Calculated properties

With hybrid DFT (HSE06), we obtain for SiH₄Se (Amm2, orthorhombic) a theoretical bandgap of 4.10 eV. With DFT (r2SCAN), we obtain for PdRh₂Y₅ (I4/mcm, tetragonal) a theoretical bandgap of 0.00 eV. With DFT (r2SCAN), we obtain for Ni₉Cr₂W (P4/mmm, tetragonal) a theoretical bandgap of 0.00 eV. Calculations on Rh₂YbGdB₂N₂ (P4mm, tetragonal) with DFT (r2SCAN) yield a theoretical bandgap of 0.00 eV. Calculations on Co₂Mn (I4/mmm, tetragonal) with DFT (r2SCAN) yield a theoretical bandgap of 0.00 eV. With hybrid DFT (HSE06), we obtain for MnGdFrSe₃ (Cmcm, orthorhombic) a theoretical bandgap of 2.95 eV. With hybrid DFT (HSE06), we obtain for NpTlLiSe₃ (Cmcm, orthorhombic) a theoretical bandgap of 1.50 eV. With hybrid DFT (HSE06), we obtain for AlFeMoLi (F4̄3m, cubic) a theoretical bandgap of 0.00 eV. With DFT (r2SCAN), we obtain for Ti4FeSb2 (I4/mcm) a theoretical bandgap of 0.00 eV. With DFT (r2SCAN), we obtain for AuIrBa₂Ge (P4/nmm, tetragonal) a theoretical bandgap of 0.00 eV. Calculations on Al₂SiSe (I4̄2d, tetragonal) with GW (G₀W₀@r2SCAN) yield a theoretical bandgap of 2.05 eV. With r2SCAN+U, we obtain for NiSnF6 (R-3) a theoretical bandgap of 4.49 eV. With DFT (r2SCAN), we obtain for Yb2AmSbO6 (P21/c) a theoretical bandgap of 0.05 eV. Calculations on DL-alanine (C₃H₇NO₂) with hybrid DFT (HSE06) yield a theoretical bandgap of 6.93 eV. With hybrid DFT (HSE06), we obtain for SnBa₄Sb₄ (P4₂/nmc, tetragonal) a theoretical bandgap of 0.39 eV. Calculations on InCuCsBr₆ (P1, triclinic) with r2SCAN+rVV10 yield a theoretical bandgap of 0.81 eV. With hybrid DFT (HSE06), we obtain for C₄H₅FO₂ (P2₁/c, monoclinic) a theoretical bandgap of 4.67 eV. Calculations on ordered LiVSe₀.₅S₁.₅ (P3m1, trigonal) with hybrid DFT (HSE06) yield a theoretical bandgap of 0.65 eV. With hybrid DFT (HSE06), we obtain for Be₂K₂F₇ (C2/m, monoclinic) a theoretical bandgap of 0.00 eV. With hybrid DFT (HSE06), we obtain for titanite-type CaSi2O5 (C2/c) a theoretical bandgap of 6.96 eV. With hybrid DFT (HSE06), we obtain for MoCs₂Br₅Cl (Fmm2, orthorhombic) a theoretical bandgap of 1.32 eV. With r2SCAN+U+rVV10, we obtain for RbMnPuCl6 (P-31c) a theoretical bandgap of 1.05 eV. Calculations on Mg3In2F8 (C2/m) with hybrid DFT (HSE06) yield a theoretical bandgap of 3.41 eV. Calculations on Cu₄SrSb₂ (P4₂/mnm, tetragonal) with hybrid DFT (HSE06) yield a theoretical bandgap of 0.00 eV. With hybrid DFT (HSE06), we obtain for Mg₂CuK₃Cl₉ (C2/m, monoclinic) a theoretical bandgap of 2.35 eV. Calculations on NpH2Br6 (Pnnm) with hybrid DFT (HSE06) yield a theoretical bandgap of 2.77 eV. With hybrid DFT (HSE06), we obtain for Mg2Mn3O8 (C2/m) a theoretical bandgap of 3.70 eV. Calculations on FeCu₂GeS₄ (I4̄, tetragonal) with hybrid DFT (HSE06) yield a theoretical bandgap of 1.92 eV. Calculations on CrGaCs₂F₆ (Fm3̄m, cubic) with hybrid DFT (HSE06) yield a theoretical bandgap of 5.07 eV. Calculations on In₃AsSe₆ (P1̄, triclinic) with hybrid DFT (HSE06) yield a theoretical bandgap of 1.41 eV. Calculations on CsRb2PuF6 (P21/c) with hybrid DFT (HSE06) yield a theoretical bandgap of 3.29 eV. With DFT (r2SCAN), we obtain for LaScB₂O₆ (R3̄, rhombohedral) a theoretical bandgap of 5.24 eV.